r2SCAN predicts that tetragonal Mg2SnGeP4 (I-42m) has a net magnetic moment of 0.00 μB/atom.
r2SCAN gives tetragonal HfBi2 (I4/mcm) a net magnetic moment of 0.00 μB/atom.
r2SCAN+rVV10 gives rhombohedral Y2NPo (R-3m) (remark: the magnetic order is undecided) a net magnetic moment of 0.08 μB/atom.
r2SCAN+rVV10 gives hexagonal La2Os2I (P63/mmc) a net magnetic moment of 0.00 μB/atom.
r2SCAN+rVV10 gives orthorhombic Be2Ru(CN)6 (Immm) a net magnetic moment of 0.00 μB/atom.
PBEsol predicts that orthorhombic AgAlGe (Ama2) has a net magnetic moment of 0.00 μB/atom.
r2SCAN gives rhombohedral YAlBr6 (R3) a net magnetic moment of 0.00 μB/atom.
r2SCAN+rVV10 predicts that monoclinic HgPO3Br (P21) has a net magnetic moment of 0.00 μB/atom.